| Formula | Space group | System | Functional | Result |
|---|---|---|---|---|
| Rb22Ca5O16 | Pm | - | r2SCAN | volume per atom 23.3 Å³ per atom |
| delafossite CuAlO2 | R-3m | temperature: 300 | r2SCAN | r2SCAN-BTE orientationally averaged lattice thermal conductivity at 300 K in the isotopically pure limit 61.63 W/m-K; four-phonon contribution to the total scattering rate of heat-carrying phonons at 300 K (BTE, r2SCAN) 10.5 %; κ-weighted median phonon MFP (r2SCAN, BTE, 300 K) 74.3 nm |